First-principles data

In2TaAsO8 in Cmmm
functional: GGA-PBEsol
remark: doubtful
mean electronic dielectric constant ε∞: 5.258
directionally averaged long-wavelength refractive index: 2.293

Sr3La2O6 in I4/mmm
functional: r2SCAN+D3(BJ)-ATM
mean electronic dielectric constant ε∞: 3.771
directionally averaged long-wavelength refractive index: 1.942
birefringence (ne − no): 0.010

Cs2KAc3Te6 in C2/m
functional: r2SCAN+D3(BJ)-ATM
mean electronic dielectric constant ε∞: 5.033
directionally averaged long-wavelength refractive index: 2.244

Y3Se2SF3 in R32
functional: r²SCAN
mean electronic dielectric constant ε∞: 5.699
directionally averaged long-wavelength refractive index: 2.387

MgLu2SiO6 in R-3
functional: r²SCAN
mean electronic dielectric constant ε∞: 3.874
directionally averaged long-wavelength refractive index: 1.968
birefringence (ne − no): -0.035

chalcopyrite-type CuPN2, -1.2% strain applied along the [001] axis
functional: r2SCAN+D4
mean electronic dielectric constant ε∞: 6.052
directionally averaged long-wavelength refractive index: 2.460
birefringence (ne − no): -0.038

Mg2SiSe4 in I-42m
functional: r²SCAN
mean electronic dielectric constant ε∞: 4.560
directionally averaged long-wavelength refractive index: 2.135
birefringence (ne − no): 0.013

Ca6Se3Te2S in C2/m
functional: GGA-PBEsol
mean electronic dielectric constant ε∞: 6.136
directionally averaged long-wavelength refractive index: 2.477

BaSrAl2Ga2O8 in P-3
functional: DFT-LDA
mean electronic dielectric constant ε∞: 3.283
directionally averaged long-wavelength refractive index: 1.812
birefringence (ne − no): -0.048

LiNbO3-type lithium metatantalate, +1.6% equibiaxial strain in (10-10)
functional: r2SCAN+D3(BJ)
mean electronic dielectric constant ε∞: 4.578
directionally averaged long-wavelength refractive index: 2.140
expt.: unstrained LiTaO3 (R3c): electronic permittivity = 4.75 (single crystal, at 500 nm, along c, square of index near 500 nm, not long-wavelength limit), refractive index = 2.18 (single crystal, at 633 nm, listed as n0)

Al2STe2 in Imm2
functional: r²SCAN
mean electronic dielectric constant ε∞: 5.915
directionally averaged long-wavelength refractive index: 2.432

KAuC2 in P42/mmc
functional: DFT-LDA
mean electronic dielectric constant ε∞: 4.900
directionally averaged long-wavelength refractive index: 2.214
birefringence (ne − no): -0.264

CdMg3SeTe3 in R3m, at 2 GPa
functional: GGA-PBEsol
remark: doubtful
mean electronic dielectric constant ε∞: 6.106
directionally averaged long-wavelength refractive index: 2.471

Al5P2Sb3 in Imm2
functional: GGA-PBEsol
remark: doubtful
mean electronic dielectric constant ε∞: 10.80
lattice thermal conductivity (κxx + κyy + κzz)/3 at 300 K: 23.53 W m-1 K-1
average κL at 300 K (isotopically pure): 23.93 W m-1 K-1
directionally averaged long-wavelength refractive index: 3.286

Ga2TaNbO8 in P2
functional: r2SCAN+D3(BJ)
mean electronic dielectric constant ε∞: 4.829
directionally averaged long-wavelength refractive index: 2.197

SrCuBiSe3 in P21/m
functional: GGA-PBEsol
remark: doubtful
mean electronic dielectric constant ε∞: 10.31
lattice thermal conductivity (κxx + κyy + κzz)/3 at 300 K: 1.031 W m-1 K-1
average κL at 300 K (isotopically pure): 1.033 W m-1 K-1
directionally averaged long-wavelength refractive index: 3.211

LaLuNSeF in C2/m
functional: r²SCAN
mean electronic dielectric constant ε∞: 5.389
directionally averaged long-wavelength refractive index: 2.321

ZnTe in F-43m, +1.5% shear strain between [001] and [110]
functional: GGA-PBEsol
remark: doubtful
mean electronic dielectric constant ε∞: 9.118
directionally averaged long-wavelength refractive index: 3.020
expt.: unstrained ZnTe (F-43m): electronic permittivity = 7.3 (optical dielectric constant); unstrained ZnTe (cubic, point group -43m, F-43m): refractive index = 2.93 (single crystal, at 690 nm)

Mg2Sn2GeO8 in C2
functional: r2SCAN+D3(BJ)-ATM
mean electronic dielectric constant ε∞: 3.407
directionally averaged long-wavelength refractive index: 1.846

Al5As3Sb2 in R3m
functional: GGA-PBEsol
remark: doubtful
mean electronic dielectric constant ε∞: 10.74
lattice thermal conductivity (κxx + κyy + κzz)/3 at 300 K: 29.03 W m-1 K-1
lattice thermal conductivity perpendicular to the c axis at 300 K: 33.21 W m-1 K-1
κL along the c axis at 300 K: 20.69 W m-1 K-1
average κL at 300 K (isotopically pure): 29.39 W m-1 K-1
directionally averaged long-wavelength refractive index: 3.278

BeZn4Se3Te2 in Imm2
functional: GGA-PBEsol
remark: doubtful
mean electronic dielectric constant ε∞: 7.872
directionally averaged long-wavelength refractive index: 2.806

Sc3Al3PNO6 in Cm
functional: r²SCAN
mean electronic dielectric constant ε∞: 5.175
directionally averaged long-wavelength refractive index: 2.275

Cs2Be2Br5Cl in Cm
functional: r²SCAN
mean electronic dielectric constant ε∞: 2.698
directionally averaged long-wavelength refractive index: 1.643

RbNaMg2As2 in P4mm
functional: GGA-PBEsol
remark: doubtful
mean electronic dielectric constant ε∞: 7.693
directionally averaged long-wavelength refractive index: 2.774